First-principles data

IrNiSi (P4/nmm) was studied in WC (remark: doubtful: it includes the strain energy of another functional's geometry), where its formation energy equals -0.50 eV/atom. GaCo3 (Pm-3m, cubic) was studied in PBEsol+DMFT, where its largest paramagnetic-state d-shell local moment at long times equals 0.700 μ_B, its largest instantaneous d-shell magnetic moment equals 1.548 μ_B and its quasiparticle mass enhancement factor m*/mb equals 2.279. Within HSE06 hybrid DFT, Pd2TiZrSi2 (R3m, rhombohedral) is found to have a mass density of 6.460 g/cc, an average nearest-neighbour interatomic distance of 2.522 Å, a lattice parameter a of 4.197 Å, a lattice parameter c of 20.63 Å and an avg. NN distance at the Pd site (8 neighbors) of 2.573 Å. NiRh5Fe2 (I4/mmm, tetragonal) was studied in r2SCAN meta-GGA (remark: doubtful), where its density of electronic states g(E) within roughly 0.4 eV on either side of the Fermi level equals 1.054 states/eV per atom and its largest on-site spin moment equals 3.274 μ_B.